Computed values

MACE-MPA-0 (machine-learned potential) predicts that 2H-tantalum(IV) sulfide [P6_3/mmc] (remark: doubtful: it includes the strain energy of another functional's geometry) has an energy relative to the P-6m2 structure of 6.16 meV/atom.
WC gives SrAuBi [P4/nmm] (remark: doubtful: it includes the strain energy of another functional's geometry) an energy relative to the P-6m2 structure of 44.83 meV/atom.
DFT (LDA) predicts that MgCdSe2 [P3m1] has an energy relative to the P-6m2 structure of -73.53 meV/atom.
DFT-HSE06 gives BaAuSn [P6_3/mmc] (remark: doubtful: it includes the strain energy of another functional's geometry) an energy relative to the P-6m2 structure of 27.79 meV/atom.